Simulation summary

missing oxygen atom in an amorphous InGaZnO4 network quenched at 270 K/ps, 168-atom cell, configuration 7, Fermi energy at the conduction band edge, ½O2 reference; r2SCAN meta-GGA (remark: a learned potential made the glass; not checked against measurements); formation energy at the most stable site (charge 0): 2.75 eV
amorphous indium gallium zinc oxide (In:Ga:Zn = 2:1:1 in atomic ratio) with interstitial hydrogen, 171-atom cell, configuration 5, Fermi energy at the conduction band edge, ½H2 reference; HISS (remark: a learned potential made the glass; not checked against measurements); formation energy at the most stable site (charge +1): -1.15 eV; formation energy at the most stable site (charge -1, counting only the hydride at -1): 0.69 eV
an O vacancy in amorphous In-Ga-Zn oxide (In:Ga:Zn = 4:1:1), 174-atom sample no. 3, Fermi level at the conduction band minimum, against ½O2; r2SCAN meta-GGA (remark: a learned potential made the glass; not checked against measurements; the neutral vacancy may ionise in a larger cell); formation energy at the most stable site (charge 0): 2.72 eV
amorphous indium gallium zinc oxide (In:Ga:Zn = 10:1:1 in atomic ratio) with interstitial hydrogen, 177-atom cell, configuration 3, Fermi energy at the conduction band edge, ½H2 reference; HISS (remark: a learned potential made the glass; not checked against measurements); formation energy at the most stable site (charge +1): -1.32 eV; formation energy at the most stable site (charge -1, counting only the hydride at -1): 0.49 eV; formation energy at the most stable site (charge -1, as a hydroxyl beside two trapped electrons): 0.48 eV
oxygen vacancy in amorphous Ga–Zn–O (Ga:Zn = 5:1), 174-atom cell, configuration 1, Fermi energy at the conduction band edge, ½O2 reference; r2SCAN meta-GGA (remark: a learned potential made the glass; not checked against measurements; corrected for the glass's own relaxation); formation energy at the most stable site (charge +2): 2.91 eV
hydrogen interstitial defect in a-Ga-Zn-O, Ga/Zn = 2/1, 168-atom cell, configuration 5, Fermi energy at the conduction band edge, ½H2 reference; HSE06 hybrid DFT (remark: a learned potential made the glass; not checked against measurements; includes a lasting rearrangement of the glass); formation energy at the most stable site (charge -1, as a hydroxyl beside two trapped electrons): -0.59 eV
hydrogen interstitial defect in a-In-Ga-O, In/Ga = 3/1, 180-atom cell, configuration 7, Fermi energy at the conduction band edge, ½H2 reference; DD-PBE0 (remark: a learned potential made the glass; not checked against measurements); formation energy at the most stable site (charge +1): -0.97 eV; formation energy at the most stable site (charge -1, counting only the hydride at -1): 0.71 eV
hydrogen interstitial defect in a-In-Ga-O, In/Ga = 2/1, 180-atom cell, configuration 3, Fermi energy at the conduction band edge, ½H2 reference; HSE06 (relaxed in HSE06) (remark: a learned potential made the glass; not checked against measurements); formation energy at the most stable site (charge +1): -1.39 eV; formation energy at the most stable site (charge -1, counting only the hydride at -1): 1.00 eV